Simulation summary

## wurtzite AlN (P63mc), S on N's site next to S on N's site, charge -1, spin 1/2, about Cs symmetry, nucleus: S with 4 Al at 2.21 to 2.25 Å, part of the defect, 2.25 Å from the atom with the most spin
HSE06 results
remark: the isotropic part lacks core polarization
isotropic ³³S hyperfine coupling a: 0.34 MHz
axial ³³S hyperfine coupling b (A∥ = a + 2b): 0.03 MHz